Computed values

Formula	Case	Method	Remark	ΔE_ads for the molecularly adsorbed state (negative = stable) [eV]
methylated a-SiO2 representing SiOCH, with surface densities of 2.8 nm⁻² for Si-CH3 and 1.4 nm⁻² for OH	methoxytrimethylsilane adsorbed, A = 1.45 nm² per cell	HSE06-D3(BJ)//r2SCAN+rVV10	not checked against measurements; one patch of a glass that a learned potential made; the slab may have a lower form	-0.97